DFT results

## trigonal ordered MoS1.5Se0.5 (space group P3m1, trigonal), under biaxial strain of -3% in the (0001) plane
GFN1-xTB (tight binding) results
remark: doubtful: it relaxed to a cell whose proportions differ from the given one's by over 8%
mh* (harmonic average over directions): 1.345 mₑ
ΔE vs. the undeformed cell: 19.53 meV/atom
average in-plane normal stress (+ tensile, − compressive): -5.938 GPa